Calculated properties

baddeleyite-type hafnia, (C_{O}–Mg_{Hf}) defect complex, lowest-energy structure taken separately for each charge
functional: HSE06
remark: not checked against measurements
ΔV_rel (q = +2, E_F = E_V): 1.6 Å3
V_rel (q = +2, E_F = CBM): 1.7 Å3
strain derivative of the defect formation energy, dE_f/dε, for biaxial tension in the (001) plane, q = +2, E_F at the VBM: -28 meV/%
slope of defect formation energy vs. tensile strain, uniaxial stress along [100], charge +2, Fermi level at the valence band edge: 2 meV/%

rhodium metal (space group Fm-3m, no. 225), C_{i} center, ground-state configuration, C adjacent to 6 Rh
functional: r2SCAN
remark: rough, from a coarse k-mesh
Ω_rel: 8.4 Å3

wurtzite gallium nitride, Co_{Ga} center, lowest-energy structure taken separately for each charge
functional: HSE06
remark: not checked against measurements
ΔV_rel (q = -1, E_F = E_V): 2.0 Å3
V_rel (q = -1, E_F = CBM): -4.1 Å3
strain derivative of the defect formation energy, dE_f/dε, for biaxial tension in the (001) plane, q = -1, E_F at the VBM: -16 meV/%
slope of defect formation energy vs. tensile strain, uniaxial stress along [100], charge -1, Fermi level at the valence band edge: -5 meV/%

monoclinic ZrO2 (space group P21/c), S on O's site, in its lowest form at each charge
functional: HSEsol
remark: not checked against measurements
ΔV_rel (q = -1, E_F = E_V): 5.2 Å3
V_rel (q = -1, E_F = CBM): 4.1 Å3

hexagonal lanthana (space group P-3m1, no. 164), vanadium at the La position, lowest-energy structure taken separately for each charge
functional: HSE06
remark: not checked against measurements
ΔV_rel (q = +1, E_F = E_V): -0.2 Å3
V_rel (q = +1, E_F = CBM): 0.6 Å3

beta-silicon nitride, Au_{Si} center, lowest-energy structure taken separately for each charge
functional: DD-r2SCAN
remark: the spin is unsure; not checked against measurements
ΔV_rel (q = -1, E_F = E_V): 10.6 Å3
V_rel (q = -1, E_F = CBM): 8.3 Å3
strain derivative of the defect formation energy, dE_f/dε, for biaxial tension in the (001) plane, q = -1, E_F at the VBM: -259 meV/%
strain derivative of the defect formation energy for uniaxial stress along [100] (tensile strain positive), charge state -1, E_F at the VBM, minimum over defect orientations: -177 meV/%
maximum strain derivative of the defect formation energy over orientations, uniaxial tension along [100], charge state -1, Fermi level at the VBM: 9 meV/%

4H-silicon carbide (space group P63mc, no. 186), Ni_{i} center, most stable configuration on the diffusion path
functional: r2SCAN
remark: not checked against measurements
relaxation volume in charge state 0: 8.6 Å3

diamond cubic silicon (space group Fd-3m, no. 227), W_{i} center, lowest-energy structure taken separately for each charge
functional: DD-r2SCAN
ΔV_rel (q = +1, E_F = E_V): 4.8 Å3
V_rel (q = +1, E_F = CBM): 2.1 Å3
strain derivative of the defect formation energy, dE_f/dε, for biaxial tension in the (001) plane, q = +1, E_F at the VBM: -38 meV/%
strain derivative of the defect formation energy for uniaxial stress along [110] (tensile strain positive), charge state +1, E_F at the VBM, minimum over defect orientations: -18 meV/%
maximum strain derivative of the defect formation energy over orientations, uniaxial tension along [110], charge state +1, Fermi level at the VBM: -17 meV/%

diamond (carbon), (Al_{C}–H_{i}) defect complex, lowest-energy structure taken separately for each charge
functional: HSE06
relaxation volume in charge state 0: 12.1 Å3
lower bound over defect orientations of the formation energy change per unit tensile biaxial strain in the (001) plane, defect charge 0: -652 meV/%
maximum dE_f/dε over defect orientations for biaxial tensile strain in the (001) plane, charge state 0: -573 meV/%
strain derivative of the defect formation energy for uniaxial stress along [110] (tensile strain positive), charge state 0, minimum over defect orientations: -366 meV/%
maximum ∂E_form/∂ε over orientations, uniaxial tension along [110] with lateral relaxation, charge state 0: -201 meV/%

α-Al2O3 (space group R-3c), vacancy of Al next to a vacancy of O, in its lowest form at each charge
functional: DD-r2SCAN
remark: not checked against measurements
ΔV_rel (q = -1, E_F = E_V): 4.2 Å3
V_rel (q = -1, E_F = CBM): -3.8 Å3
strain derivative of the defect formation energy, dE_f/dε, for biaxial tension in the (001) plane, q = -1, E_F at the VBM: -181 meV/%
strain derivative of the defect formation energy for uniaxial stress along [100] (tensile strain positive), charge state -1, E_F at the VBM, minimum over defect orientations: -101 meV/%
maximum strain derivative of the defect formation energy over orientations, uniaxial tension along [100], charge state -1, Fermi level at the VBM: -8 meV/%

wurtzite aluminum nitride, Pt_{Al} center, lowest-energy structure taken separately for each charge
functional: DD-r2SCAN
remark: not checked against measurements
ΔV_rel (q = +1, E_F = E_V): 5.5 Å3
V_rel (q = +1, E_F = CBM): 12.5 Å3
strain derivative of the defect formation energy, dE_f/dε, for biaxial tension in the (001) plane, q = +1, E_F at the VBM: -129 meV/%
slope of defect formation energy vs. tensile strain, uniaxial stress along [100], charge +1, Fermi level at the valence band edge: -46 meV/%

IGZO (space group P2/m, no. 10), Os_{Ga} center, cation-ordered structure, lowest-energy configuration for each charge state
functional: r2SCAN
remark: the spin is unsure; not checked against measurements
ΔV_rel (q = +1, E_F = E_V): 7.2 Å3
V_rel (q = +1, E_F = CBM): 10.4 Å3
strain derivative of the defect formation energy, dE_f/dε, for biaxial tension in the (001) plane, q = +1, E_F at the VBM: 11 meV/%
slope of defect formation energy vs. tensile strain, uniaxial stress along [100], charge +1, Fermi level at the valence band edge: 5 meV/%